Calculated properties

## surface reaction MoO2F_ads → MoOF_ads + O_ads on single-crystal Mo(111)
harmonic transition-state theory on rev-vdW-DF2 results
remark: this method missed its lab check on barriers
log₁₀ of the forward rate constant kf (s⁻¹) at 200 °C: 2.9
log₁₀ of the forward rate constant kf (s⁻¹) at 300 °C: 4.7
log₁₀ of the forward rate constant kf (s⁻¹) at 400 °C: 6.0
300 °C reverse rate constant per site at unit coverages, log10(k/s⁻¹): 8.0